Calculated properties

| compound | space group | system | theory | remark | result |
|---|---|---|---|---|---|
| Al3 Pt1 Ti2 | Imma | neutral vacancy on the Ti sublattice (next to 10 Al and 2 Ti), 24-atom cell | WC | - | average DOS within approximately ±0.4 eV of the Fermi level 0.657 states/eV per atom |
| (10-10)-oriented Al1 Mo2 O8 Tl1 surface | P-3m1 | 4.8 Å film | DFT-LDA | - | calculated VBM–CBM gap 0.00 eV |
| (010)-oriented Co1 Nb1 surface | Pnma | 4.0 Å film | HSE | - | work function φ 4.56 eV |
| (101)-oriented Cu1 Sr2 surface | I4/mcm | 7.7 Å film | r²SCAN | - | surface energy γ 0.43 J m⁻² |
| (010)-oriented Hf1 Mg3 N6 Ti2 surface | C2/m | 13.8 Å film | DFT-LDA | doubtful: it includes the strain energy of another functional's geometry | surface energy γ 2.72 J m⁻² |
| enargite-type Cu3SbS4 | - | Hg on the Cu site (site 1 of 2), 1 in 12 | HSE | - | average DOS within approximately ±0.4 eV of the Fermi level 0.285 states/eV per atom |
| SrPdAuAsBi | P4/nmm | - | GGA-PBEsol | - | average DOS within approximately ±0.4 eV of the Fermi level 0.416 states/eV per atom |
| Bi3 Fe3 O12 Pb1 Ti1 | P1 | neutral vacancy on the O sublattice (site 11 of 12), 40-atom cell, from the pure elements | r²SCAN | not the ground state | defect formation energy 3.67 eV |
| ZrTi3N4 | I4/mmm | - | GGA-PBEsol | - | average DOS within approximately ±0.4 eV of the Fermi level 0.423 states/eV per atom |
| Cu2 Ge1 Pd1 Se4 | I-42m | P on the Se site, 1 in 16 | WC | - | average DOS within approximately ±0.4 eV of the Fermi level 0.546 states/eV per atom |
| HfMn4Ga | F-43m | - | r2SCAN+rVV10 | - | average DOS within approximately ±0.4 eV of the Fermi level 1.044 states/eV per atom; spin polarization ratio near the Fermi energy 0.08 %; largest on-site spin moment 2.221 μB |
| S7 Ta1 Te1 W3 | P1 | I on the S site (site 3 of 7), 1 in 14 | DFT-LDA | doubtful: it includes the strain energy of another functional's geometry | substitution energy E_sub 0.73 eV |
| InCrO2 | R-3m | Tl substituting for In, 1 in 7 | r²SCAN | doubtful: it includes the strain energy of another functional's geometry | substitution energy E_sub 1.18 eV |
| Ag1 S2 | Fmmm | Cd on the Ag site, 1 in 10 | r²SCAN | doubtful: it includes the strain energy of another functional's geometry | substitution energy E_sub -0.26 eV |
| Hf1 In2 | - | (001) slab, about 13 Å thick, with Al for the outermost In | N12 | - | work function φ 3.80 eV |
| Ca2 Sr2 Zn3 | R-3m | neutral native Ca interstitial, 28-atom cell | GGA-PBEsol | - | average DOS within approximately ±0.4 eV of the Fermi level 0.803 states/eV per atom |